DFT results

r2SCAN+SOC predicts that RbC8 [Fddd] (remark: The undoped crystal's own electrons and holes change the coefficient by 10 μV/K or more up to 10²¹ per cm³ at 300 K, up to 10²¹ at 600 K and up to 10²¹ at 900 K, and the second set's often at heavier doping and lower temperature too. Those values, of which some even have their sign reversed, hang on the overlap, and on giving electrons and holes the same relaxation time. r2SCAN can close a real gap. HSE06 gives these bands no gap) has an electrical conductivity per relaxation time σ/τ of the undoped material at room temperature of 320 ×10¹⁸ per Ω m s, an electrical conductivity per relaxation time σ/τ of the undoped material at 600 K of 320 ×10¹⁸ per Ω m s and an electrical conductivity per relaxation time σ/τ of the undoped material at 900 K of 320 ×10¹⁸ per Ω m s.